Calculated properties

sapphire (Al$_{2}$O$_{3}$), vacancy on the O sublattice (V$_{O}$), charge -1, spin 1/2, about C1 symmetry, nucleus: Al with 3 O at 1.92 to 2.03 Å, 2.68 Å from the atom with the most spin by DD-PBE0 on HSE06 geometries (remark: this charge is never the stable one) → ²⁷Al nuclear quadrupole coupling constant (NQCC) 11.7 MHz, N↑ − N↓ in the atom's Voronoi cell 0.220 electrons
w-AlN, Si replacing N (Si$_{N}$), charge 0, spin 1/2, about C1 symmetry, nucleus: Al with 3 N at 1.87 to 1.88 Å and 1 Si at 2.22 Å, 2.22 Å from the atom with the most spin by PBEsol on HSE06 geometries → ²⁷Al nuclear quadrupole coupling constant (NQCC) -2.27 MHz, N↑ − N↓ in the atom's Voronoi cell 0.013 electrons